Computed values

tantalum metal (Ta) in Im-3m, No. 229, N atoms dispersed at random in the lattice interstices, c = 3.0/100 per lattice site; PBEsol; density of states at the Fermi level: 1.1 states/(eV atom)
amorphous-phase Ni5Al3, melt-quench model; PBEsol (remark: a learned potential made the glass); N(E_F): 0.60 states/(eV atom); energy above the Cmmm crystal: 0.173 eV/atom
molybdenum (Mo) in Im-3m, No. 229, unsupported nanowire of diameter 1.04 nm with its axis along [110], made, periodic cell containing 24 atoms; RPBE on rescaled r²SCAN geometries; density of states at the Fermi level: 0.846 states/(eV atom)
CoSi in P213, free-standing 0.66 nm thick (100) film, 12 atomic layers, both faces Co/Si-terminated and cut 0.87 Å above the next Co/Si layer, with 5.2 N atoms/nm² adsorbed in an ordered layer on the top face; RPBE on rescaled r²SCAN geometries (remark: functionals differ widely on its moments); N(E_F) per atom of the conductor: 0.752 states/(eV atom)
HfSi2 in Cmcm, antisite disorder, long-range order parameter 0.76, where 1 is ordered and 0 random; PBEsol (remark: the lattice partly rebuilt itself on relaxing); density of states at the Fermi level: 0.33 states/(eV atom); energy per atom relative to the perfect crystal: 0.220 eV per atom
platinum (Pt) in Fm-3m, No. 225, free-standing (111) slab, 1.36 nm thick,, 6-atomic-layer-thick film; PBEsol + non-self-consistent spin-orbit coupling; density of states at the Fermi level: 1.75 states/(eV atom)
copper dialuminide (CuAl2) in I4/mcm, No. 140, free-standing (100) slab, 0.5 nm thick,, 5-atomic-layer slab with two Al-terminated surfaces, each cleaved 1.09 Å above the underlying Al layer; RPBE on rescaled r²SCAN geometries; density of states at the Fermi level: 0.548 states/(eV atom)
iridium (Ir) in Fm-3m, No. 225, free-standing (110) slab, 1.09 nm thick,, slab of 8 atomic layers, ordered O adlayer (9.5 atoms/nm²) on the top surface; r2SCAN; N(E_F) per atom of the conductor: 1.18 states/(eV atom)
WAl5 in P6_322, No. 182, disorder due to antisite defects, LRO parameter 0.74, ordered = 1, random = 0; r²SCAN on PBEsol geometries; density of states at the Fermi level: 0.32 states/(eV atom); energy per atom relative to the perfect crystal: 0.090 eV per atom
amorphous-phase Ru54Ta36N10, melt-quench model; LDA on PBEsol geometries (remark: a learned potential made the glass); N(E_F): 0.73 states/(eV atom)
TiN in Fm-3m, randomly placed Al atoms on Ti sites, 12.0 per 100 lattice sites, or 24% of the Ti sites; LDA on PBEsol geometries; density of states at the Fermi level: 0.32 states/(eV atom)
wolfram (W) in Im-3m, No. 229, unsupported nanowire of diameter 0.61 nm with its axis along [111], made, periodic cell containing 5 atoms; PBEsol + non-self-consistent spin-orbit coupling on rescaled r²SCAN geometries; density of states at the Fermi level: 1.24 states/(eV atom)